| Compound | Symmetry | Theory | Remark | Average electron effective mass [m_0] |
|---|---|---|---|---|
| orthorhombic CsAuCdSe2 | Cmme, no. 67 | r2SCAN | - | 0.34 |
| rhombohedral In3Al4P7 | R3m, no. 160 | HISS+SOC | - | 0.34 |
| orthorhombic ordered Al2Ge0.5Si0.5O5 | Amm2, no. 38 | PBEsol | - | 0.56 |
| tetragonal Cu2ZnCl4 | P-42m, no. 111 | r2SCAN | - | 0.36 |
| MgCd2WN4 | I-42m | r2SCAN | - | 0.55 |
| monoclinic KRbLaYTe3S | Pm, no. 6 | PBEsol | doubtful | 0.50 |
| hexagonal BaSiTeO6 | P-6c2, no. 188 | vdW-DF2 | - | 0.54 |
| rhombohedral Li2CaMgCl6 | R3, no. 146 | r2SCAN | doubtful | 1.30 |
| rhombohedral Pb2SBr2 | R-3m, no. 166 | LDA | - | 0.28 |
| Y4TeSe3At4 | Cm | r2SCAN+D3(BJ) | doubtful | 1.02 |
| orthorhombic BeMn2O3 | Imm2, no. 44 | r2SCAN+rVV10 | not the ground state | 0.26 |
| monoclinic SrPb2O2I2 | C2/m, no. 12 | rVV10 | - | 0.43 |
| Mg3Hg3S4Te2 | P3m1 | HSE06 | - | 0.13 |
| RbBaSb | P4/nmm | MGGAC | - | 1.01 |
| monoclinic AlGa3SnSb2Te | Cm, no. 8 | LMBJ | doubtful | 0.15 |
| tetragonal Hg2SiS4 | I-42m, no. 121 | r2SCAN | - | 0.21 |